compound, symmetry, case, method, remark, result
AlICl2(001), C2/m, -, r2SCAN+rVV10, -, ionisation energy 7.2 eV
Cd4MnTe5, I-4, "temperature: 300, grain: 50, mass of: Mn, mass: 112.4", "Boltzmann equation in r2SCAN, with Mn's mass set to 112.4", without scattering by spins, "average lattice thermal conductivity at 300 K (BTE, r2SCAN) with the atomic mass of one element changed 5.26 W/m-K; maximum directional κL at 300 K from the r2SCAN phonon Boltzmann transport equation with one element's mass modified 5.38 W/m-K; κ_lat along the lowest-conductivity axis (T = 300 K, BTE, r²SCAN, mass of one atomic species changed) 5.02 W/m-K; κ_lat anisotropy ratio (max/min) at 300 K from the r2SCAN phonon BTE with mass substitution on a single element 1.07; isotopically pure average lattice thermal conductivity at 300 K (r2SCAN, BTE, one element's mass changed) 5.31 W/m-K; r2SCAN phonon thermal conductivity in the a direction at 300 K from Boltzmann transport theory with one element's mass artificially altered 5.38 W/m-K"
ordered Mg0.875Cd0.0625Zn0.0625O, P4/mmm, -, strained cells' stresses (r2SCAN), -, AMSET input longitudinal modulus 325 GPa
KEuMo2O8, P-1, -, "r2SCAN, quasi-harmonic to first order", -, "mean linear thermal expansion coefficient at 300 K from r2SCAN 17.4 10⁻⁶/K; r²SCAN mean coefficient of linear thermal expansion (CLTE) between 300 and 1000 K 18.6 10⁻⁶/K; Grüneisen γ (300 K, r²SCAN) 1.16; αV BT (300 K, r²SCAN) 2.53 MPa/K"